compound & symmetry & case & theory & shortest interatomic distance from F in the bulk crystal (charge state +1) [Å] & Löwdin partial charge of F in the bulk for the +1 charge state [e] \\
\hline
Si & No. 227 & F_i at the undissociated 60° dislocation core, Burgers vector 1/2⟨110⟩, line along ⟨110⟩, glide plane (111), core structure: glide set, with a 5/7 ring and its core atoms paired along the line, one defect per 15.4 Å of line & DFT (r2SCAN) & 1.75 & -0.41 \\